Simulation summary

## lithium monoboride (LiB) (R-3m, #166)
r²SCAN results
D_calc: 1.14 g cm⁻³
E_hull (compound itself excluded from the hull): 318 meV atom⁻¹
cohesive energy Ec: 3.80 eV/atom
total DOS at the Fermi energy: 0.21 per eV per atom

## Ba2Mg3As2Te2 (P2/m, #10)
G0W0 with spin-orbit coupling results
theoretical E_gap: 2.42 eV

## Y3Bi5Se12 (Cm, #8)
LAK results
theoretical smallest vertical gap minus band gap with the Lebeda–Aschebrock–Kümmel (LAK) functional: 0.24 eV

## Al3MoO6 (R3, #146)
r²SCAN+U results
theoretical E_gap: 4.48 eV